Computed values

According to DFT-r2SCAN, W on Ga's site with added F near the interface of amorphous SiO2 on amorphous InGaZnO4 (model 2) (2.5 Å into the amorphous InGaZnO4 from interface 1) (remark: one site in one model; includes a wider rearrangement of the stack; not checked against measurements) has a binding energy of F relative to a free F atom (positive if bound), charge state +2 before and after binding of 5.21 eV, an E$_{bind}$ of F (isolated-atom reference, positive = stable against loss of the atom), E$_{F}$ at the amorphous InGaZnO$_{4}$ VBM of 3.01 eV, an energy released on binding a free F atom, with the Fermi level at mid-gap of amorphous InGaZnO$_{4}$ of 3.77 eV and a binding energy with respect to atomic F (positive = exothermic binding) at E$_{F}$ = E$_{C}$ of amorphous InGaZnO$_{4}$ of 4.52 eV.
At the DFT-HSE06 level, F-decorated O vacancy near the interface of amorphous Al$_{2}$O$_{3}$ on amorphous InGaZnO$_{4}$ (in the amorphous InGaZnO$_{4}$, 1.5 Å away from interface 1) (remark: one site in one model; the carrier is trapped on other atoms nearby; not checked against measurements) shows a binding energy of F relative to a free F atom (positive if bound), charge state +1 before and after binding of 5.74 eV.
According to HISS, F-decorated O vacancy near the interface of amorphous HfO$_{2}$ on amorphous In$_{3}$GaZn$_{2}$O$_{8}$ (in the amorphous In$_{3}$GaZn$_{2}$O$_{8}$, 6.4 Å away from interface 1) (remark: one site in one model; a lower structure may be missing; not checked against measurements) has an E$_{bind}$ of F (isolated-atom reference, positive = stable against loss of the atom), E$_{F}$ at the amorphous In$_{3}$GaZn$_{2}$O$_{8}$ VBM of 1.51 eV, an energy released on binding a free F atom, with the Fermi level at mid-gap of amorphous In$_{3}$GaZn$_{2}$O$_{8}$ of 3.11 eV and a binding energy with respect to atomic F (positive = exothermic binding) at E$_{F}$ = E$_{C}$ of amorphous In$_{3}$GaZn$_{2}$O$_{8}$ of 4.70 eV.
According to HISS, F-decorated O vacancy near the interface of amorphous HfO$_{2}$ on amorphous InGa$_{3}$Zn$_{2}$O$_{8}$ (in the amorphous HfO$_{2}$, 2.0 Å away from interface 1) (remark: one site in one model; not checked against measurements) has a binding energy of F relative to a free F atom (positive if bound), charge state +1 before and after binding of 6.75 eV.